Calculated properties

[PET-OMAD-S (machine-learned potential)] hexagonal AlBaGe (P-6m2, hexagonal): Hill shear modulus = 34.12 GPa, Young's modulus E in the Hill approximation = 81.61 GPa, stiffness matrix element C11 = 102.7 GPa, stiffness matrix element C12 = 30.13 GPa, stiffness matrix element C13 = 20.30 GPa, stiffness matrix element C33 = 66.81 GPa